First-principles data

## initially bare (10$\bar{1}$0) surface of AlN after replacing 3.2 N per nm² with 3 Cl each, removal of one surface atom as AlCl3(g), simulation cell with a 0.93 nm² cross-section parallel to the surface
HSE06//r2SCAN+rVV10 results
remark: not checked against measurements; an upper bound
removal energy at the easiest site found, with any ligands taken from the surface: 2.59 eV

## Si(110):H (one H per top Si atom) after 4.8 nm⁻² of the H is displaced by F, removal of one surface atom as SiF2(g), simulation cell with a 1.25 nm² cross-section parallel to the surface
rev-vdW-DF2//r2SCAN+rVV10 results
remark: not checked against measurements; an upper bound
removal energy at the easiest site found, with any ligands taken from the surface: 3.98 eV

## initially clean bixbyite Y$_2$O$_3$(111) after adsorption of 3.1 HF/nm², removal of one surface atom as H2O(g), simulation cell with a 1.94 nm² cross-section parallel to the surface
HSE06//r2SCAN+rVV10 results
remark: not checked against measurements; an upper bound
removal energy at the easiest site found, with any ligands taken from the surface: 1.35 eV

## H/Cu(110) with 1.4 H atoms nm⁻² adsorbed on the originally clean surface, removal of one surface atom as Cu(g), simulation cell with a 0.72 nm² cross-section parallel to the surface
rev-vdW-DF2//r2SCAN+rVV10 results
remark: not checked against measurements; an upper bound
removal energy at the easiest site found, with any ligands taken from the surface: 3.91 eV

## surface formed by adsorbing HBr on bare InP(110) at an areal density of 4.1 nm⁻², removal of one surface atom as InBr3(g), simulation cell with a 1.47 nm² cross-section parallel to the surface
HSE06//r2SCAN+rVV10 results
remark: not checked against measurements; an upper bound
removal energy at the easiest site found, with any ligands taken from the surface: 3.51 eV

## silanol-terminated alpha-quartz SiO$_2$ (0001) surface (9.7 geminal OH/nm²) after a HF uptake of 0.7 molecules/nm², removal of one surface atom as H2O(g), simulation cell with a 1.44 nm² cross-section parallel to the surface
RPBE//r2SCAN+rVV10 results
remark: not checked against measurements; an upper bound
removal energy at the easiest site found, with any ligands taken from the surface: 0.34 eV

## Br/Al(110) with 8.9 Br atoms nm⁻² adsorbed on the originally clean surface, removal of one surface atom as AlBr3(g), simulation cell with a 0.90 nm² cross-section parallel to the surface
RPBE//r2SCAN+rVV10 results
remark: not checked against measurements; a rebuilt layer, which a real surface needn't reach; an upper bound
removal energy at the easiest site found, with any ligands taken from the surface: 0.22 eV

## surface obtained from bare a-InGaZnO$_4$ by exchanging 0.9 O per nm² for 2 Cl apiece, removal of one surface atom as ZnCl2(g), simulation cell with a 1.16 nm² cross-section parallel to the surface
rev-vdW-DF2//r2SCAN+rVV10 results
remark: not checked against measurements; an upper bound; one patch of a glass that a learned potential made
removal energy at the easiest site found, with any ligands taken from the surface: 3.74 eV

## hydroxylated rutile SnO2(110), with 4.7 terminal OH and 4.7 bridging OH per nm², after replacing 7.0 OH per nm² by Cl, removal of one surface atom as SnCl4(g), simulation cell with a 1.29 nm² cross-section parallel to the surface
RPBE//r2SCAN+rVV10 results
remark: not checked against measurements; an upper bound; sensitive to the slab's thickness
removal energy at the easiest site found, with any ligands taken from the surface: 1.69 eV

## Mo(110) with 21.5 F atoms per nm² coadsorbed with a pre-existing (2×1) half monolayer of O in three-fold hollow sites, removal of one surface atom as MoF(g), simulation cell with a 1.12 nm² cross-section parallel to the surface
RPBE//r2SCAN+rVV10 results
remark: not checked against measurements; a rebuilt layer, which a real surface needn't reach; an upper bound
removal energy at the easiest site found, with any ligands taken from the surface: 4.21 eV

## β-Si3N4(0001) with 6.0 NH2 and 6.0 NH per nm², after adsorbing 1.3 HF per nm², removal of one surface atom as NH3(g), 1.50 nm² cell
HSE06//r2SCAN+rVV10 results
remark: not checked against measurements; an upper bound
removal energy at the easiest site found, with any ligands taken from the surface: 0.29 eV

## surface formed by adsorbing HF on bare GaAs(110) at an areal density of 2.2 nm⁻², removal of one surface atom as AsF3(g), simulation cell with a 1.35 nm² cross-section parallel to the surface
HSE06//r2SCAN+rVV10 results
remark: not checked against measurements; an upper bound
removal energy at the easiest site found, with any ligands taken from the surface: 4.47 eV

## O/Ru(0001) with 15.9 O atoms nm⁻² adsorbed on the originally clean surface, removal of one surface atom as Ru(g), simulation cell with a 0.76 nm² cross-section parallel to the surface
RPBE//r2SCAN+rVV10 results
remark: not checked against measurements; an upper bound
removal energy at the easiest site found, with any ligands taken from the surface: 7.25 eV

## Si$_{0.5}$Ge$_{0.5}$(100)-(2×1), with one H on each dimer atom, after replacing 6.5 H per nm² by Cl, removal of one surface atom as SiCl4(g), simulation cell with a 1.23 nm² cross-section parallel to the surface
HSE06//r2SCAN+rVV10 results
remark: not checked against measurements; an upper bound; one random arrangement of the alloy
removal energy at the easiest site found, with any ligands taken from the surface: 2.82 eV

## 4H-SiC(0001), with one H on each top Si atom, after adsorbing 4.1 HCl per nm², removal of one surface atom as CCl4(g), simulation cell with a 0.98 nm² cross-section parallel to the surface
r2SCAN+rVV10 results
remark: not checked against measurements; a rebuilt layer, which a real surface needn't reach; an upper bound; on the hexagonally stacked one of this polytype's two terraces
removal energy at the easiest site found, with any ligands taken from the surface: 11.69 eV

## TiN(100) slab, initially bare, with O surface coverage of 16.8 atoms per square nanometre, removal of one surface atom as TiO2(g), simulation cell with a 0.71 nm² cross-section parallel to the surface
rev-vdW-DF2//r2SCAN+rVV10 results
remark: not checked against measurements; a rebuilt layer, which a real surface needn't reach; an upper bound; the slab may be too thin
removal energy at the easiest site found, with any ligands taken from the surface: 5.92 eV

## initially bare Ge(100), with buckled dimers (p(2×2)), after adsorbing 0.8 HF per nm², removal of one surface atom as GeF(g), 1.28 nm² cell
rev-vdW-DF2//r2SCAN+rVV10 results
remark: not checked against measurements; an upper bound
removal energy at the easiest site found, with any ligands taken from the surface: 3.83 eV

## initially bare amorphous Al2O3, after adsorbing 2.7 HCl per nm², removal of one surface atom as H2O(g), 1.11 nm² cell
rev-vdW-DF2//r2SCAN+rVV10 results
remark: not checked against measurements; a rebuilt layer, which a real surface needn't reach; an upper bound; one patch of a glass that a learned potential made
removal energy at the easiest site found, with any ligands taken from the surface: 2.29 eV

## fluorinated wurtzite ZnO(0001), with 5.6 bridging F per nm², after adsorbing 5.5 HF per nm², removal of one surface atom as ZnF2(g), 1.08 nm² cell
rev-vdW-DF2//r2SCAN+rVV10 results
remark: not checked against measurements; a rebuilt layer, which a real surface needn't reach; an upper bound; the polar slab has an unscreened field
removal energy at the easiest site found, with any ligands taken from the surface: 3.93 eV

## RuAl(110) slab, initially bare, with O surface coverage of 4.0 atoms per square nanometre, removal of one surface atom as AlO(g), simulation cell with a 1.00 nm² cross-section parallel to the surface
r2SCAN+rVV10 results
remark: not checked against measurements; an upper bound; r2SCAN+rVV10's magnetism here may be an artefact; this coverage is unstable against its neighbours, or a lower structure was missed
removal energy at the easiest site found, with any ligands taken from the surface: 7.42 eV

## initially bare monoclinic HfO2(-111), after replacing 3.1 O per nm² by 2 Br each, removal of one surface atom as HfBr4(g), 1.31 nm² cell
r2SCAN+rVV10 results
remark: not checked against measurements; an upper bound
removal energy at the easiest site found, with any ligands taken from the surface: 6.16 eV

## originally adsorbate-free NiSi(010) (space group setting Pnma, shortest cell edge b) after an uptake of 7.1 Cl atoms/nm², removal of one surface atom as NiCl2(g), simulation cell with a 1.13 nm² cross-section parallel to the surface
RPBE//r2SCAN+rVV10 results
remark: not checked against measurements; a rebuilt layer, which a real surface needn't reach; an upper bound; the starting surface has a lower form
removal energy at the easiest site found, with any ligands taken from the surface: 2.93 eV

## initially bare Ir(111), after adsorbing 7.9 F per nm², removal of one surface atom as IrF4(g), 0.76 nm² cell
r2SCAN+rVV10 results
remark: not checked against measurements; an upper bound
removal energy at the easiest site found, with any ligands taken from the surface: 5.43 eV

## F-substituted m-ZrO$_2$($\bar{1}$11), initially bare, with 1.5 O per nm² removed and 2 F added for each, removal of one surface atom as ZrF4(g), simulation cell with a 1.33 nm² cross-section parallel to the surface
HSE06//r2SCAN+rVV10 results
remark: not checked against measurements; an upper bound
removal energy at the easiest site found, with any ligands taken from the surface: 6.38 eV

## HF-adsorbed hydroxylated β-Ga$_2$O$_3$(010) (0.7 HF/nm² on a surface with 5.8 terminal and 5.8 bridging OH/nm²), removal of one surface atom as H2O(g), simulation cell with a 1.37 nm² cross-section parallel to the surface
HSE06//r2SCAN+rVV10 results
remark: not checked against measurements; an upper bound
removal energy at the easiest site found, with any ligands taken from the surface: 0.68 eV

## originally bare (010) face of alpha-MoO$_3$ after uptake of 10.8 HF molecules per square nanometer, removal of one surface atom as H2O(g), simulation cell with a 1.29 nm² cross-section parallel to the surface
r2SCAN+rVV10 results
remark: not checked against measurements; a rebuilt layer, which a real surface needn't reach; an upper bound; the slab may be too thin
removal energy at the easiest site found, with any ligands taken from the surface: 0.86 eV